Calculations on Zr at the Σ11 (332)[1-10] symmetric tilt grain boundary in fcc Cu (substituting for Cu 3.3 Å from the boundary plane, one solute atom per 1.20 nm²) with DFT-r2SCAN (remark: this method missed its lab check) yield a solute segregation energy, referenced to a substitutional site in bulk Cu (negative values favour segregation) of -0.21 eV.